| compound | symmetry | system | method | remark | result |
|---|---|---|---|---|---|
| Ba<sub>3</sub>SrGa<sub>2</sub>Sb<sub>2</sub>O<sub>12</sub> | R3m, No. 160 | - | r2SCAN | - | net magnetic moment μ 0.00 Bohr magnetons per atom |
| Ho3Pt2 | P4/mbm | - | r2SCAN | - | calculated density 12.77 g/cm^3; N(E<sub>F</sub>) 0.488 per eV per atom |
| TiFeNi<sub>4</sub>Al<sub>2</sub> | P4/mmm, No. 123 | (112) facet | r2SCAN | on (112), N next to Ti, H to Ni and Ti | kinetic barrier to dissociation of surface-bound NH<sub>3</sub> with the r2SCAN meta-GGA 0.89 eV; TS energy for NH<sub>3</sub> bond scission calculated with the r2SCAN meta-GGA -0.49 eV |
| Cu<sub>2</sub>CdGe<sub>3</sub>S<sub>8</sub> | C2, No. 5 | - | r2SCAN | - | formation energy from the elements -0.43 eV per atom |
| TiGeF<sub>6</sub> | P1, No. 1 | (102) facet | r2SCAN | perhaps lowered by a distortion | γ<sub>surf</sub> 0.24 J m-2 |
| KMo<sub>6</sub>O<sub>12</sub> | I4/m, No. 87 | - | HSE06 | - | calculated density 5.96 g/cm^3 |
| Ca<sub>13</sub>Bi<sub>3</sub>Se<sub>4</sub>I<sub>9</sub> | R3, No. 146 | (4-3-11) facet | r2SCAN | - | γ<sub>surf</sub> 0.33 J m-2 |
| KRh<sub>2</sub>GeAs | Cmcm, No. 63 | - | r2SCAN | - | modulus of rigidity 26 GPa; modulus of elasticity in tension 65 GPa |
| HfZrSi2O8 | I-4m2 | - | r2SCAN | - | modulus of rigidity 110 GPa; modulus of elasticity in tension 286 GPa |
| Rb<sub>5</sub>Nb<sub>12</sub>O<sub>32</sub> | P2/m, No. 10 | - | r2SCAN | - | cell volume per atom 15.7 Å^3/atom |
| CsKNaTlF<sub>6</sub> | P-1, No. 2 | - | HSEsol | - | computed lowest direct bandgap 5.71 eV; computed E<sub>g</sub>^SOC 5.65 eV; calculated density 4.68 g/cm^3; decomposition energy ΔE<sub>d</sub> (compound minus competing phases) 47 meV per atom |
| Y6Hf12Ga4N9 | C2/m | (11-1) surface | r2SCAN | - | γ<sub>surf</sub> 1.98 J m-2 |
| AgNbMoS4 | Cmcm | - | r2SCAN+rVV10 | - | calculated density 5.27 g/cm^3; decomposition energy ΔE<sub>d</sub> (compound minus competing phases) 17 meV per atom; atomization energy per atom 4.99 eV per atom |
| Zr6O11 | Pmm2 | - | HSE06 | - | computed bandgap 1.16 eV |
| SrPb<sub>2</sub>NdGaTi<sub>3</sub>O<sub>12</sub> | P1, No. 1 | - | r2SCAN | 4f levels left out | computed bandgap 2.24 eV |
| Si2O3Cl2 | I213 | - | HSE06 | - | computed lowest direct bandgap 7.41 eV |
| InSi<sub>54</sub>As<sub>18</sub> | P-3m1, No. 164 | - | r2SCAN | - | modulus of rigidity 21 GPa; modulus of elasticity in tension 51 GPa |
| RbW<sub>3</sub>Te<sub>3</sub> | P6<sub>3</sub>/m, No. 176 | - | r2SCAN+rVV10 | - | calculated density 8.72 g/cm^3; decomposition energy ΔE<sub>d</sub> (compound minus competing phases) -40 meV per atom; atomization energy per atom 5.18 eV per atom |
| Mg2Ti3Pd17Au6 | P4/mmm | - | r2SCAN | - | calculated density 12.21 g/cm^3; decomposition energy ΔE<sub>d</sub> (compound minus competing phases) 19 meV per atom; atomization energy per atom 4.32 eV per atom; N(E<sub>F</sub>) 0.48 per eV per atom |
| Ir2Pt | P-3m1 | - | r2SCAN | - | cell volume per atom 14.6 Å^3/atom |
| Rh<sub>3</sub>Al<sub>2</sub>S | I4/mmm, No. 139 | - | r2SCAN | - | cell volume per atom 15.3 Å^3/atom |
| Ti17Ir18Sn | P4/mmm | - | r2SCAN | - | net magnetic moment μ 0.00 Bohr magnetons per atom |
| BaPd2Sn | Pnma | - | r2SCAN | - | calculated density 7.71 g/cm^3; decomposition energy ΔE<sub>d</sub> (compound minus competing phases) 53 meV per atom; atomization energy per atom 4.08 eV per atom; N(E<sub>F</sub>) 0.42 per eV per atom |
| SrSnO<sub>2</sub> | Pmmn, No. 59 | - | r2SCAN+rVV10 | - | formation energy from the elements -2.19 eV per atom |